compound; system; theory; remark; result
a Ga vacancy near the interface of pseudomorphic In0.5Ga0.5As on InP(001); 5.2 Å into the In0.5Ga0.5As from interface 1, at a site bonded to 4 As; r²SCAN; "one site in one model; a metastable level in HSE06; the defect moves or rebonds away from this site; a broken-symmetry spin state; the same calculation in HSE06 missed its lab check"; Et − Ev (0/-1), In0.5Ga0.5As 0.16 eV
indium vacancy (V_In) in the vicinity of the Al2O3/In0.5Ga0.5As(110) interface; 2.6 Å toward the In0.5Ga0.5As interior from interface 2, at the lower (110) face of In0.5Ga0.5As against Al2O3, 4 As neighbour shell; TASK; "one site in one model; one charge is only metastable; includes a wider rearrangement of the stack; the carrier is trapped on other atoms nearby; the defect moves or rebonds away from this site; not converged with the cell's size; an unsure charge correction; the same calculation in HSE06 missed its lab check"; Et − Ev (-1/-2), In0.5Ga0.5As 1.06 eV